{"formula": "In6As5P", "sg": "No. 157", "xc": "r²SCAN+D3(BJ)", "remark": "doubtful: it includes the strain energy of another functional's geometry", "energy of mixing from InP and InAs in the P63mc structure [meV/atom]": 1.518}